CdP2O6N2H6 (P21) by r2SCAN+D4 => crystallographic density Dx 3.10 g cm⁻³, energy relative to competing phases 14 meV atom⁻¹
EuAg23MgAl7F48 (P1) by r²SCAN => volume per atom 13.0 Å^3/atom
Ti4CuAu3 (Amm2) by r²SCAN => formation energy from the elements -0.38 eV atom⁻¹
Hf4Ge2N3 (P63/mmc) by r²SCAN => crystallographic density Dx 11.73 g cm⁻³, energy relative to competing phases 141 meV atom⁻¹, E_coh 6.58 eV atom⁻¹, DOS at EF 0.36 per eV per atom
PbZr2O6 (Pbca) by r²SCAN => magnetic moment per atom 0.00 μ_B/atom
Zr3O3N2(10-1) surface (C2/c) by r²SCAN (remark: perhaps lowered by a distortion) => specific surface energy 1.24 J/m^2
FrGeCl3 (Pm-3m) by HSE => calculated Eg 1.36 eV
FeCo(100) surface (Fd-3m) by r²SCAN => specific surface energy 2.75 J/m^2